Calculated properties

Within SCAN, RbNaCdSnS4 (space group I-4) is found to have a hole mass (harmonic mean over directions) of 0.986 m_e.
AgAlSnTe4 (space group I-4) was studied in PBEsol, where its hole mass (harmonic mean over directions) equals 0.175 m_e.
Within optB88-vdW, RbCsMgCl4 (space group I4mm, no. 107) (remark: doubtful) is found to have a hole mass (harmonic mean over directions) of 2.760 m_e.
Within TASK, Sr2PbS3 (space group P-3m1, no. 164) is found to have a hole mass (harmonic mean over directions) of 0.575 m_e.
Within PBEsol, KGaSe2 (space group C2/c, no. 15) is found to have a hole mass (harmonic mean over directions) of 0.926 m_e, a shear modulus (Hill average) of 8.49 GPa, a Young's modulus (Hill average) of 21.63 GPa, a Poisson's ratio (Hill average) of 0.275 and a longitudinal speed of sound in a polycrystal of 2.685 km/s.
BeLi2SiTe4 (space group I-4, no. 82) was studied in TASK, where its hole mass (harmonic mean over directions) equals 0.430 m_e.
Sb2SeS3 (space group Cm) was studied in LDA, where its hole mass (harmonic mean over directions) equals 0.399 m_e.
Within r2SCAN+rVV10, Rb3Bi3Te2SSe3 (space group Cm) (remark: doubtful) is found to have a hole mass (harmonic mean over directions) of 0.735 m_e.
TiSi3C4 (space group R3m, no. 160) was studied in GFN1-xTB (tight binding), where its hole mass (harmonic mean over directions) equals 1.168 m_e.
Within r2SCAN, CsAuZnTe2 (space group Cmme) is found to have a hole mass (harmonic mean over directions) of 0.568 m_e and a highest zone-centre vibration of the computed cell of 189.8 cm⁻¹.
CaAl2Ge2O8 (space group P-3, no. 147) was studied in r2SCAN (remark: doubtful), where its hole mass (harmonic mean over directions) equals 5.186 m_e.
Ga5PAs4 (space group I-4) was studied in PBEsol, where its hole mass (harmonic mean over directions) equals 0.100 m_e, its shear modulus (Hill average) equals 45.12 GPa, its Young's modulus (Hill average) equals 112.0 GPa, its elastic constant C11 equals 123.7 GPa and its elastic constant C12 equals 41.93 GPa.
In6Te3SeS2 (space group P1) was studied in r2SCAN+D3(BJ), where its hole mass (harmonic mean over directions) equals 0.296 m_e, its highest zone-centre vibration of the computed cell equals 263.0 cm⁻¹ and its energy of mixing from In2TeSe and In2TeS in the Cm structure equals -0.191 meV/atom.
Within HSE06, Ba2ZnSeO6 (space group Fm-3m, no. 225) (remark: doubtful) is found to have a hole mass (harmonic mean over directions) of 1.430 m_e.
Within r2SCAN-L, ordered In0.4Al0.6As0.8Sb0.2 (space group Cm, no. 8) is found to have a hole mass (harmonic mean over directions) of 0.179 m_e.
Within r2SCAN, ordered In0.4Sc0.4Al0.2N (space group R3m, no. 160) is found to have a hole mass (harmonic mean over directions) of 0.584 m_e.
Within LDA, In2AlGa3P6 (space group P1, no. 1) is found to have a hole mass (harmonic mean over directions) of 0.198 m_e.
NaTl2AlF6 (space group Fm-3m, no. 225) was studied in mTASK, where its hole mass (harmonic mean over directions) equals 1.297 m_e.
K3CuAg2C6 (space group C2/m) was studied in PBEsol (remark: doubtful: it relaxed to a cell whose proportions differ from the given one's by over 8%), where its hole mass (harmonic mean over directions) equals 1.124 m_e, its shear modulus (Hill average) equals 16.68 GPa, its Young's modulus (Hill average) equals 42.93 GPa, its highest zone-centre vibration of the computed cell equals 1975 cm⁻¹, its energy of mixing from KCuC2 and KAgC2 in the P4/mmm structure equals 0.931 meV/atom and its Poisson's ratio (Hill average) equals 0.287.
Sn3Se3S2Te (space group P1, no. 1) was studied in LDA, where its hole mass (harmonic mean over directions) equals 0.669 m_e.
Cs2ThBr6 (space group P-3m1, no. 164) was studied in PBEsol (remark: doubtful), where its hole mass (harmonic mean over directions) equals 1.484 m_e.
Ca2LaBiO6 (space group R-3, no. 148) was studied in PBEsol (remark: doubtful), where its hole mass (harmonic mean over directions) equals 2.777 m_e.
Within mTASK, ordered ZnGePSb0.5As0.5 (space group P1, no. 1) is found to have a hole mass (harmonic mean over directions) of 0.172 m_e.
Sr2ZnO3 (space group Pnma, no. 62) was studied in PBEsol, where its hole mass (harmonic mean over directions) equals 1.109 m_e, its shear modulus (Hill average) equals 52.11 GPa, its Young's modulus (Hill average) equals 132.3 GPa, its Poisson's ratio (Hill average) equals 0.270 and its longitudinal speed of sound in a polycrystal equals 5.439 km/s.
K2H2I3Br (space group P3m1, no. 156) was studied in PBEsol, where its hole mass (harmonic mean over directions) equals 1.253 m_e, its highest zone-centre vibration of the computed cell equals 1407 cm⁻¹ and its energy of mixing from KHBr2 and KHI2 in the P63/mmc structure equals 1.951 meV/atom.
Within r2SCAN, NaRbSe (space group P4/nmm, no. 129) (remark: doubtful) is found to have a hole mass (harmonic mean over directions) of 1.505 m_e.
Within r2SCAN, CdMg5S4Te2 (space group P3m1, no. 156) is found to have a hole mass (harmonic mean over directions) of 0.524 m_e.
Within PBEsol, KTaF6 (space group R-3m, no. 166) is found to have a hole mass (harmonic mean over directions) of 3.743 m_e, a shear modulus (Hill average) of 4.45 GPa, a Young's modulus (Hill average) of 12.16 GPa, an energy relative to the R-3 structure of 19.54 meV/atom and a longitudinal speed of sound in a polycrystal of 2.220 km/s.
CsRb5Cl2Br4 (space group C2/m, no. 12) was studied in r2SCAN, where its hole mass (harmonic mean over directions) equals 1.880 m_e, its highest zone-centre vibration of the computed cell equals 115.9 cm⁻¹ and its energy of mixing from Cs3ClBr2 and Rb3ClBr2 in the Immm structure equals 2.751 meV/atom.
ordered Cu2MgSi0.5Ge0.5S4 (space group Pm, no. 6) was studied in BEEF-vdW, where its hole mass (harmonic mean over directions) equals 0.808 m_e.
InAlGa2S6 (space group Cm) was studied in r2SCAN (remark: doubtful), where its hole mass (harmonic mean over directions) equals 0.862 m_e.
Within PBEsol, RbK2NaI4 (space group P2/m) is found to have a hole mass (harmonic mean over directions) of 0.946 m_e, a shear modulus (Hill average) of 6.27 GPa, a Young's modulus (Hill average) of 16.18 GPa, a Poisson's ratio (Hill average) of 0.289 and a longitudinal speed of sound in a polycrystal of 2.481 km/s.